1. TaW₂ [C2/m, no. 12], (001) slab, 6.1 Å thick film: N12 density of states N(E) averaged over approximately E_F ± 0.2 eV 0.811 states/eV per atom
2. CuAsSe [Pnma, no. 62], Ge-on-As substitution (Ge_{As}), sublattice concentration 1/8: DFT (PBEsol) substitution energy E_sub -0.26 eV
3. Ti₃Ni [Pm3̄n, no. 223], Co-on-Ni substitution (Co_{Ni}), sublattice concentration 1/8: r2SCAN+rVV10 substitution energy E_sub 0.46 eV
4. MnRh₅In₄ [P4/mmm, no. 123]: DFT (r2SCAN) magnetic moment per atom 0.47 μB/atom
5. In₃NSb₂ [I4̄m2, no. 119], (100) slab, 8.4 Å thick film: DFT (r2SCAN) theoretical bandgap 0.00 eV
6. SnPbGe₆Se₆Te₂ [Pm, no. 6]: rMS-RPBEl (remark: doubtful: it includes the strain energy of another functional's geometry) excess enthalpy over a mechanical mixture of R3m SnGe₃Se₃Te and R3m PbGe₃Se₃Te 0.103 meV atom⁻¹
7. Ga₄Al₂AsSb₅ [C2, no. 5]: DFT (PBEsol) bulk modulus K 55 GPa
8. RuNi₄Al₅ [C2/m, no. 12], (100) slab, 11.8 Å thick film: SevenNet-l3i5 (machine-learned potential) surface energy σ 1.82 J/m2